Simulation summary

Q: What does r²SCAN+rVV10 give for lone cobalt adatom on suspended monolayer graphene with a subnanometre one-ring pore (six C atoms removed) whose 6 edge atoms are each capped by one fluorine atom (remark: this method missed its lab check)?
A: The saddle-point energy for passing through, measured from the free-atom limit is -0.35 eV, the saddle-point energy for Co permeation through the sheet, relative to bulk Co is 4.55 eV and the energy change from an adatom on the pristine sheet to the transition state for crossing the sheet is 0.47 eV.